SrLaCo2Si2 (P4mm) was studied in r2SCAN, where its wavelength of the reflectance dip equals 430 nm and its minimum reflectance of the dip equals 34 %.
Within r2SCAN, tetragonal BaMg6Cd2 (P4/mmm) is found to have a wavelength of the reflectance dip of 580 nm and a minimum reflectance of the dip of 71 %.